DFT results

crystal & case & method & remark & result \\
\hline
the reaction cyclo[CCH2CH2CHCCH2CHCH]* + O* → cyclo[CCH2CHCHCCH2CHCH]* + OH* on Rh(100) & - & r²SCAN+rVV10//rev-vdW-DF2 & the same calculation in rev-vdW-DF2 missed its lab check & reaction barrier referenced to the separately adsorbed reactants 1.26 eV \\
ZrI$_4$* + AlH$_3$* → AlH$_3$I* + ZrI$_3$* on the Al-terminated D023 ZrAl$_3$(110) surface & - & optB88-vdW//rev-vdW-DF2 & the same calculation in rev-vdW-DF2 missed its lab check & reaction barrier referenced to the separately adsorbed reactants 0.81 eV \\
reaction Ru(acac)2(CO)2* + H* → Ru(acac)(CO)2* + Hacac* on Al-terminated RuAl(100) & Hacac: acetylacetone (enol), acac: acetylacetonate & RPBE//rev-vdW-DF2 & the barrier may be too low, as DFT didn't follow the whole path; the barrier may be far too high, as the path may not begin at the reactant's lowest pose; only an estimate, as no saddle converged & reaction barrier referenced to the separately adsorbed reactants 1.92 eV \\
Cp(ads) + O(ads) → cyclo[CCHCHCHCH](ads) + OH(ads) on the Pt(111) surface & - & r²SCAN+rVV10//rev-vdW-DF2 & the same calculation in rev-vdW-DF2 missed its lab check & reaction barrier referenced to the separately adsorbed reactants 1.81 eV \\
reaction Ir(acac)(CO)2* + H* → Ir(CO)2* + Hacac* on Ir(211) precovered with 5.5 H per nm² & 1.82 nm² cell, Hacac: acetylacetone (enol), acac: acetylacetonate & RPBE//rev-vdW-DF2 & an adsorbed state may be short-lived; the barrier may be too low, as DFT didn't follow the whole path; DFT didn't follow the whole path & reaction barrier referenced to the separately adsorbed reactants 0.76 eV \\
reaction Ru(chd)(CO)3* + O* → Ru(CO)3* + cyclo[CH(O)CH2CH2CHCHCH]* on Ru(10-11) & chd: 1,3-cyclohexadiene & r²SCAN+rVV10//rev-vdW-DF2 & the same calculation in rev-vdW-DF2 missed its lab check; only an estimate, as no saddle converged & reaction barrier referenced to the separately adsorbed reactants 2.30 eV \\
step AlH(CH$_3$)$_2$Cl* + Cu* -> AlH(CH$_3$)Cl* + Cu(CH$_3$)* over Al/Cu-terminated η2-CuAl(001), axes b < c < a & - & RPBE//rev-vdW-DF2 & the saddle is only one stage's, and another may be higher; DFT didn't follow the whole path & reaction barrier referenced to the separately adsorbed reactants 0.85 eV \\
reaction HCl* + O* → OH* + Cl* on Al/Cu-terminated θ-CuAl2(101) & - & optB88-vdW//rev-vdW-DF2 & the same calculation in rev-vdW-DF2 missed its lab check & reaction barrier referenced to the separately adsorbed reactants 0.08 eV \\
reaction Hf(CH3)2Cp2* + H* → Hf(CH3)2(Cp)* + CpH* on Hf/N-terminated HfN(100) & - & optB88-vdW//rev-vdW-DF2 & the same calculation in rev-vdW-DF2 missed its lab check; an adsorbed state has a lower form, perhaps behind a barrier; the saddle is only one stage's, and another may be higher; a lower minimum lies just before the saddle; DFT didn't follow the whole path & reaction barrier referenced to the separately adsorbed reactants 1.39 eV \\
surface reaction AlH$_3$* + NiCl$_2$* ⟶ AlH$_3$Cl* + NiCl* on the Al-terminated Ni$_2$Al$_3$(10-11) slab & - & optB88-vdW//rev-vdW-DF2 & the same calculation in rev-vdW-DF2 missed its lab check & reaction barrier referenced to the separately adsorbed reactants 0.52 eV \\
the reaction Si2H6* + Cl* → SiH3SiH2* + HCl* on Si-terminated tetragonal MoSi2(112) precovered with 4.8 Cl per nm² & 1.24 nm² cell & optB88-vdW//rev-vdW-DF2 & the same calculation in rev-vdW-DF2 missed its lab check on clean surfaces' barriers; the surface itself rearranges; the layer rearranges into a higher form than its reference, and a lower one may exist & reaction barrier referenced to the separately adsorbed reactants 1.35 eV; E$_a$,rev (from separately adsorbed products) 0.75 eV; difference in gas-referenced transition-state energy between the covered and clean surfaces (covered − clean) 0.42 eV \\